Computed values

* Hf[N(CH3)2]4 on pristine Rh(111), molecularly adsorbed at 1.01 per nm²: vdW-DF2 shortest interfacial Hf-Rh bond, adsorbate Hf to substrate Rh 2.90 Å
* clean Cu(111), Cl atom (bonded to Zr, and to Cu of the surface; one of 4 alike) of intact adsorbed ZrCl4, at a coverage of 1.14/nm²: RPBE ΔSCF on r2SCAN+rVV10 geometries (remark: its lab check passed, but had no case like this) Fermi-referenced Cl 2p3/2 XPS binding energy calibrated to a single measured peak 198.46 eV
* a-InGaZnO (In:Ga:Zn = 1:2:1), Ga atom (bonded to 4 O; 3.58 Å from the defect) at an O vacancy (charge +2; the missing O was bonded to 1 In, 2 Ga and 1 Zn; nearest metals Ga at 2.4 Å, Zn at 2.5 Å, In at 2.5 Å, Ga at 2.8 Å and Ga at 3.6 Å): r²SCAN (remark: not checked against measurements; a learned potential made the glass; without the cell's charged background, about 0.2 eV higher per unit of positive charge; with the core hole its sign may differ) initial-state contribution to the Ga 1s binding energy shift from the average over Ga atoms in the defect-free film -0.08 eV, change in the atom's initial-state Ga 1s binding energy on introducing the defect 0.03 eV
* gas-phase dissociative ionization e⁻ + MoCpH → MoCp + H⁺ + 2 e⁻: r2SCAN-D4//ωB97X-D3(BJ) (remark: not checked against measurements; a ground state's spin is unsure) thermodynamic threshold energy at 0 K 16.59 eV
* OH-terminated amorphous HfO2 (6.7 OH nm⁻²), (cyclopentadienyl)tris(dimethylamido)hafnium adsorbed on a full inhibitor layer of butyl(dimethylamino)dimethylsilane (bound by SiMe2(nBu)(NMe2) + H* → SiC6H15* + C2H7N; 2.5 per nm²), less one molecule per cell,, surface cell area 1.19 nm², p = 10 Pa: transition-state theory on r2SCAN+rVV10 (remark: not checked against measurements; one patch of a glass that a learned potential made; with estimated vibrations) log₁₀ of the equilibrium fractional surface coverage of the undissociated molecule at 250 °C, reactions excluded -6.9
* (0001)-oriented alpha-quartz SiO2 substrate with 9.7 geminal surface hydroxyls per nm², ordered monolayer of the aminosilane C15H35NOSi (O-H* + R-SiMe2(NMe2) → O-SiMe2R* + HNMe2, R = 11-hydroxyundecyl), coverage 3.25 molecules nm⁻², 2 per surface cell: rev-vdW-DF2 (remark: this kind of calculation missed its lab check) z_max(molecules) − z_max(uncoated surface), excluding H atoms 11.8 Å
* polar orthorhombic HfO2 (space group Pca2_1) with 3.12% of the cations replaced by La and 1.56% of the anions replaced by F, no applied stress, one quasirandom Hf31LaO63F supercell, single-domain homogeneous reversal by way of the T phase (P4_2/nmc): LDA (remark: the same calculation in r2SCAN+rVV10 missed its lab check; the tetragonal structure is distorted; real films switch at far lower fields) forward intrinsic coercive field (maximum-slope estimate from the switching path) 21.2 MV/cm, intrinsic Ec from the steepest slope of the path (backward) 17.9 MV/cm
* clean Si(111)-2×2 with adatoms, band of the symmetric B-H stretch of BH2 bonded to Si (one mode per cell) at the reacting site after the step BH3(g) → BH2* + H* (at an adatom and the nearest rest atom (bare Si and bare Si)), slab model with a cell area of 1.5 nm²: rev-vdW-DF2 (remark: the product may have lower forms) harmonic vibrational wavenumber ν̃ 2498 1/cm
* the aqueous oxidation of the Si-Ge bond of SiH2(GeH3)-GeH3 (a cluster model of SiGe) by H2O2 with HF, 3 further explicit waters, etchant at 1 mol/L, its parts already together, one-step oxidation: ωB97M-V/SMD//B3LYP-D4 (remark: this method missed its lab check) reactant complex (RC) electronic energy relative to infinitely separated reactants -22.3 kJ mol⁻¹, electronic energy of the transition state relative to the separated reactants (Si-O forms, Ge-O forms, Si-Ge breaks, O-O breaks and 4 H transfers) 93.4 kJ/mol, electronic energy of the post-reactive complex measured from the reactants at infinite separation -455.3 kJ mol⁻¹
* Hf0.5Zr0.5O2 (Pca2₁), (001) film, +2% biaxial strain, Hf16Zr16O64 SQS cell, single domain, axis 1 = long axis, axis 3 ∥ P (fluorite reference): LDA (remark: not checked against measurements) effective thin-film piezoelectric coefficient d33,f (substrate-clamped, along the surface normal) -6.19 pm/V
* gas-phase reaction InF2(OH) → InF2 + OH: ωB97M-V//PBE0-D3(BJ) (remark: not checked against measurements) bond dissociation enthalpy at 298 K 334.4 kJ mol⁻¹, Gibbs free energy of reaction at 298 K and 1 bar 292 kJ mol⁻¹, Gibbs free energy of reaction at 500 K and 1 bar 262 kJ mol⁻¹, Gibbs free energy of reaction at 700 K and 1 bar 233 kJ mol⁻¹
* a-InGaZnO (In:Ga:Zn = 2:3:1), O atom (bonded to 1 In and 2 Ga; 3.28 Å from the defect) at an O vacancy (charge +2; the missing O was bonded to 2 Ga and 1 Zn; nearest metals Zn at 1.6 Å, Ga at 2.4 Å, Ga at 2.7 Å, Zn at 3.5 Å and Ga at 3.5 Å): HSE06 on r2SCAN geometries (remark: such values missed their lab check; a learned potential made the glass) NQCC C_Q for ¹⁷O 4.57 MHz
* vacant O site in amorphous In–Zn oxide (In:Zn = 2:1), 168-atom supercell, sample 7, EF at the CBM, referenced to ½O2: r²SCAN (remark: a learned potential made the glass; not checked against measurements; corrected for the glass's own relaxation) E_form,min + E_mig (long-range), charge +2 2.35 eV
* the reaction AlHI* → AlI* + H* on Al-terminated θ-CuAl2(001): optB88-vdW//rev-vdW-DF2 (remark: the same calculation in rev-vdW-DF2 missed its lab check) reaction barrier measured from the adsorbed reactant 0.48 eV
* amorphous-phase Mo80C20, amorphized by a melt-quench cycle: PBEsol (remark: a learned potential made the glass) typical distance from each C atom to its closest C neighbor 3.12 Å, characteristic distance from C to its nearest Mo neighbour 2.07 Å, typical distance from each Mo atom to its closest Mo neighbor 2.58 Å
* dissociative electron capture by RhBr to give Rh + Br⁻ in the gas phase: r2SCAN-D4//ωB97X-D3(BJ) (remark: not checked against measurements; a ground state's spin is unsure; an atom's spin-orbit lowering may be too small) thermodynamic threshold energy at 0 K -0.18 eV